{"formula": "Sc3CuSiS7", "sg": "P63", "case": "+3.38% shear strain between [1-100] and [11-20]", "xc": "r2SCAN", "energy relative to the unstrained cell [meV/atom]": 2.544, "shear stress [GPa]": 1.292}
{"formula": "Sn₂As₂Te₅", "sg": "P3̄m1, trigonal", "case": "(0001)-plane biaxial strain: -1.5%", "xc": "rev-vdW-DF2", "energy relative to the unstrained cell [meV/atom]": 3.131, "mean in-plane stress, positive in tension [GPa]": -1.131}
{"formula": "Zn₂SiO₄-V", "sg": "Imma, orthorhombic", "case": "(100)-plane biaxial strain: -3.6%", "xc": "rigid-ion Morse (force field)", "energy relative to the unstrained cell [meV/atom]": 30.01, "mean in-plane stress, positive in tension [GPa]": -14.82}
{"formula": "LiYTi2O6", "sg": "R3", "case": "+0.5% uniaxial strain along [11-20]", "xc": "PET-MAD-S 1.6 (machine-learned potential)", "energy relative to the unstrained cell [meV/atom]": 0.171, "uniaxial stress, positive in tension [GPa]": 0.927}